DFT results

At the PBEsol level, a P interstitial defect in β-Si₃N₄ (P6₃/m) (lowest-energy state along the hop path) (remark: a rival form or path lies close; not checked against measurements) shows a relaxation volume at charge +1, Fermi level at the top of the valence band of 4.3 Å3 and a relaxation volume at charge +1, Fermi level at the bottom of the conduction band of 6.4 Å3.
According to ωB97M-V//ωB97X-D3(BJ), the gas-phase dissociative ionization e⁻ + SeHI → SeH + I⁺ + 2 e⁻ (remark: not checked against measurements) has a thermochemical threshold at 0 K of 11.92 eV.
At the RPBE on rescaled r2SCAN geometries level, an O interstitial defect in titanium boride (TiB₂) (P6/mmm) (most favorable site, O 1-fold coordinated to B, μ_O referenced to H₂O consumed and H₂ formed) (remark: not checked against measurements) shows a dissolution energy neglecting zero-point vibrations of 5.15 eV and an impurity solution energy after r2SCAN zero-point correction of 4.99 eV.
At the CCSD(T)//ωB97X-D3(BJ) level, the exchange reaction ZrCl₄(g) + BH₃(g) → ZrHCl₃(g) + BH₂Cl(g) (remark: not checked against measurements) shows an enthalpy of reaction at 298 K of 104.1 kJ/mol.
At the r2SCAN+rVV10 level, the added Hf atom (originally bonded to 6 F) carrying 1 Me2amd (the surface has 1 F fewer; Me2amd = N,N'-dimethylacetamidinate) on HfF₄(100) with one added HfF₄ unit (1.52 nm² slab cell) shows a q_Bader(Hf) of 2.79 e, a total ligand charge by Bader partitioning of -0.44 e, an outward displacement of the Hf atom of 0.12 Å, a shortest Hf-surface bond distance, d_min of 2.11 Å and a number of surface atoms still bonded to the Hf atom of 4.
According to LAK + Boltzmann transport with a constant mean free path, the Ba-Ga-Sn compound Ba₅Ga₅Sn (P6̄m2) (geometry optimized at the r²SCAN level) (remark: not checked against measurements) has a three-axis-averaged transverse orbital Δρ/ρ(0) at Bℓ = 100 T nm (ℓ the mean free path) of 1.5 %, a three-axis-averaged transverse orbital Δρ/ρ(0) at Bℓ = 1000 T nm (ℓ the mean free path) of 41 %, an orbital Δρ_∥/ρ_0 averaged over three axes at Bℓ = 100 T·nm of 0.57 % and an orbital Δρ_∥/ρ_0 averaged over three axes at Bℓ = 1000 T·nm of 9.3 %.
According to HSE06, Fe on the Ti site in anatase TiO₂ (charge 0, spin 2, about D2d symmetry, nucleus: O with 3 Ti at 1.93 to 1.98 Å, 3.85 Å from the atom with the most spin, mean of 8 alike) has a ¹⁷O principal hyperfine coupling constant (smallest in magnitude) of 0.09 MHz, an intermediate-magnitude principal value of the ¹⁷O hyperfine tensor of 0.15 MHz, a principal component of A(¹⁷O) with the largest absolute value of -0.53 MHz and a core correction A_1c to the ¹⁷O Fermi-contact hyperfine coupling of 0.05 MHz.
According to ωB97M-V//ωB97X-D3(BJ), the gas-phase dissociative ionization e⁻ + GeCl3(dmp) → GeCl2(dmp) + Cl⁺ + 2 e⁻ (dmp: 3-dimethylaminopropyl) (remark: not checked against measurements) has a thermochemical threshold at 0 K of 16.76 eV.
According to RPBE + defect scattering theory, Ni on the Al site in Cu-Al compound CuAl₂ (I4/mcm) (remark: not checked against measurements) has an orientationally averaged specific residual resistivity (dilute limit) of 5.15 μΩ cm per at.%.
According to rev-vdW-DF2, CHCHCHCHCH adsorbed on the (110) facet of Mo₅Si₃ with Si as the terminating layer (remark: this method missed its lab check) has an E_form using CH₄ gas and H₂ gas as references of 4.84 eV.
According to CCSD(T)//ωB97X-D3(BJ), the gas-phase electron-impact dissociative ionization GaHI₂ + e⁻ → H⁺ + GaI₂ + 2e⁻ (remark: not checked against measurements) has a thermochemical threshold at 0 K of 16.68 eV.
At the B2GP-PLYP-D3(BJ)//ωB97X-D3(BJ) level, the gas-phase dissociative electron attachment e⁻ + SiMe2(nPr) → SiMe2⁻ + nPr (remark: not checked against measurements) shows a thermochemical threshold at 0 K of 2.12 eV.